| formula | space group | theory | result |
|---|---|---|---|
| AgMgCr2O8 | #12 | r2SCAN | mean net atomic charge of Ag from Bader analysis 1.15 e; mean net atomic charge of Mg from Bader analysis 1.78 e; mean net atomic charge of Cr from Bader analysis 2.20 e; mean net atomic charge of O from Bader analysis -0.92 e |
| Rb5I3Br2 | C2/m | r²SCAN+rVV10 | mean net atomic charge of Rb from Bader analysis 0.83 e; mean net atomic charge of I from Bader analysis -0.82 e; mean net atomic charge of Br from Bader analysis -0.85 e |
| C10H12Cl2CuN4O2 | #2 | r²SCAN+rVV10 | mean net atomic charge of Cu from Bader analysis 1.05 e; mean net atomic charge of C from Bader analysis 0.66 e; mean net atomic charge of O from Bader analysis -1.15 e; mean net atomic charge of N from Bader analysis -1.30 e; mean net atomic charge of H from Bader analysis 0.09 e; mean net atomic charge of Cl from Bader analysis -0.65 e |
| BaTe5 | #65 | r²SCAN+rVV10 | mean net atomic charge of Ba from Bader analysis 1.40 e; mean net atomic charge of Te from Bader analysis -0.28 e |
| CaRhZn | #62 | r2SCAN | mean net atomic charge of Ca from Bader analysis 1.35 e; mean net atomic charge of Rh from Bader analysis -1.22 e; mean net atomic charge of Zn from Bader analysis -0.12 e |
| Ni12SiSb3 | P4/mmm | r2SCAN | mean net atomic charge of Ni from Bader analysis -0.12 e; mean net atomic charge of Si from Bader analysis 0.40 e; mean net atomic charge of Sb from Bader analysis 0.33 e |
| CaRhAsO6 | #163 | r2SCAN | mean net atomic charge of Ca from Bader analysis 1.68 e; mean net atomic charge of Rh from Bader analysis 1.82 e; mean net atomic charge of As from Bader analysis 2.85 e; mean net atomic charge of O from Bader analysis -1.06 e |
| La3IrIn | #65 | r2SCAN | mean net atomic charge of La from Bader analysis 1.15 e; mean net atomic charge of Ir from Bader analysis -1.89 e; mean net atomic charge of In from Bader analysis -1.55 e |
| Rb(O2)3 | C2/c | r2SCAN | mean net atomic charge of Rb from Bader analysis 0.93 e; mean net atomic charge of O from Bader analysis -0.15 e |
| Pb5CdBr12 | #12 | r²SCAN+rVV10 | mean net atomic charge of Pb from Bader analysis 1.19 e; mean net atomic charge of Cd from Bader analysis 1.09 e; mean net atomic charge of Br from Bader analysis -0.59 e |
| Cu3O2(PO4) | #36 | r2SCAN | mean net atomic charge of Cu from Bader analysis 1.30 e; mean net atomic charge of P from Bader analysis 3.85 e; mean net atomic charge of O from Bader analysis -1.29 e |
| Cr5MnCo6 | #65 | r2SCAN | mean net atomic charge of Cr from Bader analysis 0.64 e; mean net atomic charge of Mn from Bader analysis 0.44 e; mean net atomic charge of Co from Bader analysis -0.60 e |
| alpha-tin(II) selenide | #62 | r²SCAN+rVV10 | mean net atomic charge of Sn from Bader analysis 0.87 e; mean net atomic charge of Se from Bader analysis -0.87 e |
| MnCoZnGa | #121 | r2SCAN | mean net atomic charge of Mn from Bader analysis 0.46 e; mean net atomic charge of Co from Bader analysis -0.28 e; mean net atomic charge of Zn from Bader analysis -0.03 e; mean net atomic charge of Ga from Bader analysis -0.15 e |
| Ni3Cu | #194 | r2SCAN | mean net atomic charge of Ni from Bader analysis -0.01 e; mean net atomic charge of Cu from Bader analysis 0.03 e |
| MgGa6Al5 | #12 | r2SCAN | mean net atomic charge of Mg from Bader analysis 1.56 e; mean net atomic charge of Ga from Bader analysis -0.51 e; mean net atomic charge of Al from Bader analysis 0.31 e |
| Ta2Ni3Rh3 | #47 | r2SCAN | mean net atomic charge of Ta from Bader analysis 1.49 e; mean net atomic charge of Ni from Bader analysis -0.28 e; mean net atomic charge of Rh from Bader analysis -0.72 e |
| Hf2ZrCu4Ge4 | Immm | r2SCAN | mean net atomic charge of Hf from Bader analysis 1.57 e; mean net atomic charge of Zr from Bader analysis 1.50 e; mean net atomic charge of Cu from Bader analysis -0.27 e; mean net atomic charge of Ge from Bader analysis -0.89 e |
| Al2TiBr8 | #58 | r²SCAN+U+rVV10 | mean net atomic charge of Al from Bader analysis 2.36 e; mean net atomic charge of Ti from Bader analysis 1.47 e; mean net atomic charge of Br from Bader analysis -0.77 e |
| MgAg4Ga3 | #12 | r2SCAN | mean net atomic charge of Mg from Bader analysis 1.55 e; mean net atomic charge of Ag from Bader analysis -0.34 e; mean net atomic charge of Ga from Bader analysis -0.06 e |
| Na3Ag3HgF8 | #166 | r2SCAN | mean net atomic charge of Na from Bader analysis 0.90 e; mean net atomic charge of Ag from Bader analysis 0.75 e; mean net atomic charge of Hg from Bader analysis 1.23 e; mean net atomic charge of F from Bader analysis -0.77 e |
| Ba2SnSbO6 | #225 | r2SCAN | mean net atomic charge of Ba from Bader analysis 1.60 e; mean net atomic charge of Sn from Bader analysis 2.36 e; mean net atomic charge of Sb from Bader analysis 2.63 e; mean net atomic charge of O from Bader analysis -1.36 e |
| Zr2MnZn3 | R-3m | r2SCAN | mean net atomic charge of Zr from Bader analysis 1.11 e; mean net atomic charge of Mn from Bader analysis -0.29 e; mean net atomic charge of Zn from Bader analysis -0.65 e |
| SrTiN2 | #129 | r2SCAN | mean net atomic charge of Sr from Bader analysis 1.48 e; mean net atomic charge of Ti from Bader analysis 1.96 e; mean net atomic charge of N from Bader analysis -1.72 e |